[HSE06+D3] CdAs2S4 (#166) (remark: doubtful): hole mass (harmonic mean over directions) = 0.785 m_e
[PET-OMAD-S (machine-learned potential)] Ag3AuC4N4S4 (#1): volume = 18.0 Å³/atom